Calculations on a manganese atom occupying an indium lattice site in bixbyite indium oxide (on the 24d site with 6 O neighbours at a mean 2.19 Å, in the growth that favours it most, with chemical potentials relative to the elements of -2.98 eV for Mn and -2.22 eV for In) with r²SCAN with HSE06 band edges (remark: not checked against measurements) yield an energy of formation for net charge +2 with the electron chemical potential at the VBM of -2.13 eV.
Calculations on the gas-phase dissociative electron attachment e⁻ + AlH3(CO) → AlH3⁻ + CO with r²SCAN-D4//ωB97X-D3(BJ) (remark: not checked against measurements) yield a thermodynamic threshold energy at 0 K of 0.00 eV.
Calculations on the reaction H2O + W(O)2(OH)(OW(O)2(OH)) → 2 W(O)2(OH)2 in aqueous solution (undissociated molecules at 1 mol/L in pure water, no explicit solvent) with ωB97M-V/C-PCM//B3LYP-D4 (remark: checked against only a few measurements) yield a reaction free energy at 25 °C of -3.8 kJ mol⁻¹.
With rev-vdW-DF2//r²SCAN+rVV10, we obtain for the etch step (*O)3Si(CH3) + HF(g) + NH3(g) → (*O)3SiF + CH4(g) + NH3(g) (HF replacing CH3, with NH3 as the proton's relay) on amorphous SiO2 surface bearing 4.1 Si-CH3 groups per square nanometer (at the Si that starts bonded to O at 1.61, O at 1.64, O at 1.66 and C at 1.84 Å, whose 1.84 Å bond breaks, 1.45 nm² cell) (remark: r2SCAN+rVV10 missed its lab check on barriers; a higher saddle may lie on the way; may include the release of crowding strain; one patch of a glass that a learned potential made; one site of one small amorphous model; the saddle covers only a later part of the step) a ΔE‡ relative to the adsorbed reactants of 1.72 eV and a transition-state energy relative to the separated reactants of 0.59 eV.